DFT results

Within rev-vdW-DF2 on r2SCAN+rVV10 geometries, one HF molecule in phosphosilicate glass (P/Si molar ratio 0.125, simulated as Si32P4O74) (single-cell bottleneck in a ring containing 7 silicon and 7 oxygen atoms, center-to-nearest-atom distance 2.52 Å in the pristine glass, closest approach 1.80 Å between H and O) (remark: not checked against measurements; the glass is a bond-switching model) is found to have a gas permeation barrier, taken as the maximum insertion energy along the easiest path through the glass with respect to the free gas of -0.18 eV and an Ea for diffusion (highest transition state on the easiest route through the glass vs. the most stable site) of 0.50 eV.
an interstitial Mo atom in Si-rich hydrogenated amorphous silicon nitride (a-SiN:H) containing 13 at.% H (charge q = +3, EF − E_VBM = Eg/2, mean of the per-cell minimum-energy sites) was studied in r2SCAN+rVV10 on r2SCAN geometries (remark: not checked against measurements; the glass is a bond-switching model; charge or spin leaves the guest in some cells; an electronic state is unsure), where its solution energy with respect to elemental bulk Mo equals 5.50 eV and its solution energy relative to an isolated Mo atom equals -0.48 eV.